Computed values

B1 Ta1 W1(001) (space group Cmcm, orthorhombic), B1 Ta1 W1-terminated, with B1 Ta1 W1 beneath
functional: r²SCAN
E_vac − EF: 3.9 eV